Computed values

[PBEsol] La5As4S (space group Fmmm), Bi at the As position (site 1 of 2), 1 of 12 replaced: ΔE_sub = 1.51 eV
[HSE06] Pt4NiCu4, (001) film, about 7 Å thick (on the ordered crystal's own axes), with Li for the outermost Cu: WF = 4.09 eV